{"compound": "interstitial H near the SiO2/4H-SiC interfaces on both polar faces", "system": "1.6 Å into the amorphous SiO2 from interface 1, the Si face, (0001), of 4H-SiC against SiO2, bonded to 1 O at charge +1, bonded to 1 Si at charge -1", "method": "HISS", "remark": "one site in one model; one charge is only metastable; the H stays a proton, with its electrons on the stack's own atoms; the same calculation in HSE06 missed its lab check", "thermodynamic transition level ε(+1/0) relative to the 4H-SiC valence band maximum [eV]": 3.72}